Calculated properties

Calculations on a Si atom (bonded to 1 F at 1.57 Å and 3 O at 1.60 to 1.61 Å; bonded to the added F; 5.6 Å into the amorphous SiO2 from the other interface) at an O vacancy with added F (charge +1; 5.7 Å into the amorphous SiO2 from the interface) in a stack of amorphous SiO2 on amorphous InGaZnO4 with r²SCAN ΔSCF on HSE06 geometries (remark: atoms' shifts narrowly missed their lab check; one small model of the interface; the frozen core made Si's shifts 12% too large in test molecules) yield a core-level Si 2p binding-energy shift (relative to the mean line inside the amorphous SiO2 without the defect) of 0.38 eV.
Calculations on the reaction (CH3)3CNH2* → CH3C(CH2)(CH3)NH2* + H* on Ru(0001) precovered with 1.3 DMPD per nm² (1.59 nm² cell, dmpd: 2,4-dimethylpentadienyl) with RPBE//rev-vdW-DF2 (remark: any barrier to entering the layer is left out) yield an energy of the transition state relative to the gas-phase reactant of 0.92 eV.
With r²SCAN, we obtain for AlAs (space group F-43m) (in shear on (110) along [1-10], other stresses relaxed) a lowest phonon frequency (over a small supercell's wavevectors without the translations, negative if imaginary, at 45.5% shear strain) of 1.23 THz.
Calculations on an added Mo atom in a-Hf2Si2O5N2 (charge state q = 0, lowest-energy site per supercell, averaged over supercells) with HSE06 on r²SCAN geometries (remark: not checked against measurements; a learned potential made the glass) yield a solution energy (against a free Mo atom) of -2.13 eV.
With r²SCAN+rVV10, we obtain for the reaction Si-O + HBr → Si-Br + H-O of one molecule with one Si-O bond in vitreous La2Si2O7 (final state for a typical Si–O bond (1.63 Å), Si coordinated by 4 O, leaving O coordinated by 1 Si and 2 La, angles to the bond 103° and 134°) (remark: a learned potential made the glass; other bonds change too; the molecule splits at another bond first) a distance from the attacked Si to the leaving O of 4.33 Å, a distance from the attacked Si to the molecule's Br of 2.31 Å, a distance from the molecule's Br to the transferred H of 2.23 Å and a distance from the leaving O to the transferred H of 0.97 Å.
With rev-vdW-DF2, we obtain for Ta in place of one Co atom 4.0 Å below the ferromagnetic Co(0001) surface (remark: this method missed its lab check on pure metals) a substitution energy (Ta taken from solid Ta, Co returned to ferromagnetic solid Co) of 0.00 eV.
Calculations on the aqueous cleavage of the Ge-O bond of Ge(OH)2F-OSiH3 (a cluster model of SiGe's oxide) by OH⁻ (3 further explicit waters, etchant at 1 mol/L, associative path) with ωB97M-V/SMD//B3LYP-D4 (remark: this method missed its lab check) yield an electronic energy of the first intermediate relative to the separated reactants (adduct) of -89.4 kJ/mol, an electronic energy of the second transition state relative to the separated reactants (H transfer) of -74.5 kJ/mol, an electronic energy of the second intermediate relative to the separated reactants (adduct) of -82.8 kJ/mol, an electronic energy of the third transition state relative to the separated reactants (2 H transfers) of -77.4 kJ/mol and an electronic energy of the third intermediate relative to the separated reactants (adduct) of -150.6 kJ/mol.
Calculations on the As_Ga substitutional defect near the HfO2/GaAs(110) interface (distance into GaAs from interface 2 of 1.1 Å, interface 2 being the lower (110) face of GaAs against HfO2, neighbours 3 As + 1 O) with r²SCAN (remark: one site in one model; one charge is only metastable; includes a wider rearrangement of the stack; not converged with the cell's size; the same calculation in HSE06 missed its lab check) yield a transition level above valence band of GaAs (0/-1) of 0.87 eV.
Calculations on a cobalt atom occupying a hafnium lattice site in HfSiO4 (space group I4_1/amd) (spin magnetic moments of 4 and 3 μB in charge states -1 and -2, respectively) with HISS (remark: such values missed their lab check) yield an emission width at 0 K (electron capture at charge -1) of 0.56 eV and an emission width at 0 K (hole capture at charge -2) of 0.54 eV.
Calculations on Sn on Ge's site next to interstitial H in diamond-cubic Ge (space group Fd-3m) (at the measured lattice, charge 0, spin 1/2, about C3v symmetry, nucleus: Ge with 4 Ge at 2.45 Å, 4.11 Å from the atom with the most spin, mean of 3 alike) with HSE06 (remark: this charge is never the stable one; sensitive to the k-mesh) yield a net spin on the atom (in its Voronoi cell) of 0.021 electrons, a net s spin on the atom (in its PAW sphere) of 0.003 electrons, a net p spin on the atom (in its PAW sphere) of 0.010 electrons and a net d spin on the atom (in its PAW sphere) of 0.001 electrons.
With r²SCAN, we obtain for the fcc Cu Σ13 (320)[001] symmetric tilt GB with Ni at the boundary (1.45 solutes per nm² of boundary) (remark: this method missed its lab check; the solute's site lies off the boundary plane) a segregation energy from its most stable site in bulk Cu (negative if bound) (most stable site) of 0.00 eV.
With PW6B95-D3(BJ)//ωB97X-D3(BJ), we obtain for RhCl3 + CH3SH → Rh(CH3S)Cl2 + HCl (gas-phase protonolysis) (remark: the same calculation in ωB97M-V missed its lab check on transition metals' reaction enthalpies; a ground state's spin is unsure) a reaction enthalpy at 298 K of -83.1 kJ/mol.